Computed values

We ran ωB97M-V/SMD//B3LYP-D4 with no outer waters on the [WOCl(OH)₃(H₂O)]⁻ anion in water (spin doublet, distorted octahedral coordination) and found that its spin population on W is 0.96.